First-principles data

Task: estimate the DD-PBE0 on HSE06 geometries result for the complex formed by phosphorus replacing silicon and a carbon-site vacancy in 3C-silicon carbide (3C polytype, charge +2, spin 1/2, about C3v symmetry, nucleus: Si with 4 C at 1.88 to 1.91 Å, 6.27 Å from the atom with the most spin, mean of 3 alike) (remark: the isotropic part lacks core polarization).
Answer: ²⁹Si Fermi contact term -3.40 MHz and anisotropic part b of the silicon-29 hyperfine interaction (where A∥ = a + 2b) -0.76 MHz

Task: estimate the DD-PBE0 on HSE06 geometries result for Bi on Si's site next to C on Si's site in diamond cubic Si (space group Fd-3m) (charge 0, spin 1/2, about C3v symmetry, nucleus: Si with 4 Si at 2.33 to 2.36 Å, 6.46 Å from the atom with the most spin, mean of 3 alike) (remark: the isotropic part lacks core polarization).
Answer: ²⁹Si Fermi contact term -2.69 MHz and anisotropic part b of the silicon-29 hyperfine interaction (where A∥ = a + 2b) -0.72 MHz

Q: What does r2SCAN on HSE06 geometries give for rhodium in an interstitial position in beta-silicon nitride (charge 0, spin 1/2, about C1 symmetry, nucleus: Si with 4 N at 1.73 to 1.75 Å, 2.72 Å from the atom with the most spin) (remark: the isotropic part lacks core polarization)?
A: The ²⁹Si Fermi contact term is 2.33 MHz and the anisotropic part b of the silicon-29 hyperfine interaction (where A∥ = a + 2b) is -0.48 MHz.